First-principles data

Formula	Space group	Case	Theory	Remark	Result
Pd6Ni2AgSn3	C2/m	-	SevenNet-l3i5 (machine-learned potential)	-	volume 16.2 Å³/atom
Rh₄Cu	No. 87	-	hybrid DFT (HSE06)	doubtful: it includes the strain energy of another functional's geometry	energy of formation 0.04 eV/atom
PdAuBi6	R-3	(11-20) surface, 7.0 Å film	r2SCAN+SOC	-	density of states within about 0.2 eV of the Fermi level 0.480 states/eV per atom
ZnHfN2	I-42d	(110) surface, 5.0 Å film	hybrid DFT (HSE06)	-	electron affinity 2.31 eV
Ca₄In₂Ga₂PN₃	No. 107	-	hybrid DFT (HSE06)	doubtful	density of states within about 0.4 eV of the Fermi level 0.120 states/eV per atom
Cd₂Hg₈SeS₃Te₆	No. 6	-	Stillinger-Weber (force field)	-	bulk modulus 49 GPa
V3S4	C2/m	(110) surface, 9.2 Å film	DFT-PBEsol	not the ground state	mean distance to the nearest neighbour 2.258 Å; distance between the film's outermost nuclei 8.576 Å; shortest distance between two atoms 2.201 Å
TiIrPt	No. 194	-	MACE-MPA-0 (machine-learned potential)	-	energy of formation -0.77 eV/atom